Simulation summary

[rev-vdW-DF2 on r²SCAN+rVV10 geometries] non-crystalline Si₄O₅N₂, reaction Si-O + HCl → Si-Cl + H-O of one molecule with one Si-O bond, one representative site, d(Si–O) = 1.61 Å, ∠Si–O–Si = 167°, attacked Si bound to 2 O + 2 N, leaving O to 2 Si (remark: not checked against measurements; a learned potential made the glass): pre-reaction complex (PRC) formation energy from the free gas molecule and the empty glass host = 0.57 eV
[r²SCAN+rVV10] non-crystalline Nb₂O₅, reaction Nb-O + CH3OH → Nb-OCH3 + H-O of one molecule with one Nb-O bond, for one representative 2.15 Å Nb–O bond, attacked Nb coordinated by 6 O, leaving O by 3 Nb, at 118° and 131° to the breaking bond (remark: not checked against measurements; a learned potential made the glass; other bonds change too; the search is unsure in glasses with a metal): pre-reaction complex (PRC) formation energy from the free gas molecule and the empty glass host = 0.25 eV
[r²SCAN+rVV10] amorphous GeSe2, reaction Se-Se + HBr → Se-Br + H-Se of one molecule with one Se-Se bond, at one 2.34 Å bond picked as typical, with the attacked Se bonded to 1 Se and 1 Ge, and the leaving Se to 1 Se and 1 Ge at an angle of 102° to the bond (remark: not checked against measurements; a learned potential made the glass): pre-reaction complex (PRC) formation energy from the free gas molecule and the empty glass host = -0.47 eV
[rev-vdW-DF2 on r²SCAN+rVV10 geometries] H-containing amorphous SiOCN (11 at.% H, simulated as Si₄₀O₄₀N₁₈C₁₀H₁₄), reaction Si-O + HBr → Si-Br + H-O of one molecule with one Si-O bond, one representative site, d(Si–O) = 1.62 Å, ∠Si–O–Si = 120°, attacked Si bound to 3 O + 1 N, leaving O to 2 Si (remark: not checked against measurements; the glass is a bond-switching model): pre-reaction complex (PRC) formation energy from the free gas molecule and the empty glass host = -0.44 eV
[rev-vdW-DF2 on r²SCAN+rVV10 geometries] amorphous SrTiO3, reaction Ti-O + NH3 → Ti-NH2 + H-O of one molecule with one Ti-O bond, at one 1.98 Å bond picked for a low transition state and for a low product, with the attacked Ti bonded to 5 O, and the leaving O to 3 Ti and 1 Sr at angles of 96°, 107° and 156° to the bond (remark: not checked against measurements; a learned potential made the glass; other bonds change too; the search is unsure in glasses with a metal): pre-reaction complex (PRC) formation energy from the free gas molecule and the empty glass host = 0.12 eV
[r²SCAN+rVV10] hydrogenated amorphous silicon carbide (SiC:H) with 42% H (modelled as Si40C44H60), reaction Si-H + HBr → Si-Br + H2 of one molecule with one Si-H bond, at one 1.48 Å bond picked as typical, with the attacked Si bonded to 1 H and 3 C, and the leaving H to 1 Si (remark: not checked against measurements; the glass is a bond-switching model): pre-reaction complex (PRC) formation energy from the free gas molecule and the empty glass host = 0.54 eV
[PBE0-D3(BJ) on r²SCAN+rVV10 geometries] Si-rich a-SiN:H with 13 at.% H (Si₅₂N₅₆H₁₆ model), reaction Si-N + HBr → Si-Br + H-N of one molecule with one Si-N bond, cleavage of one typical 1.75 Å bond between the attacked Si (bonded to 1 H, 3 N) and N (bonded to 3 Si, at 108° and 133° to the cleaved bond) (remark: not checked against measurements; the glass is a bond-switching model): pre-reaction complex (PRC) formation energy from the free gas molecule and the empty glass host = 1.43 eV
[r²SCAN on r²SCAN+rVV10 geometries] hydrogenated amorphous silicon (a-Si:H) containing 10% hydrogen (H₁₂Si₁₀₈ supercell), reaction Si-Si + H2S → Si-SH + H-Si of one molecule with one Si-Si bond, at one 2.45 Å bond picked for a low product, with the attacked Si bonded to 1 H and 3 Si, and the leaving Si to 4 Si at angles of 109°, 119° and 122° to the bond (remark: not checked against measurements; a learned potential made the glass; some cells of the glass have a lower form): pre-reaction complex (PRC) formation energy from the free gas molecule and the empty glass host = -0.12 eV